DFT results

crystal & symmetry & functional & result \\
\hline
LiBiNiF$_{6}$ & P4$_{2}$nm, no. 102 & r²SCAN+U & mean Li Bader volume 3.2 Å³; mean Bi Bader volume 17.3 Å³; mean Ni Bader volume 8.9 Å³; mean F Bader volume 14.8 Å³ \\
Sr$_{6}$FeN$_{5}$ & P6$_{3}$/mcm, no. 193 & r²SCAN & mean Sr Bader volume 19.8 Å³; mean Fe Bader volume 19.1 Å³; mean N Bader volume 21.8 Å³ \\